Simulation summary

At the PBEsol level, Sc3GaAl2N6 [P3m1] shows a conduction-band effective mass of 0.34 m₀.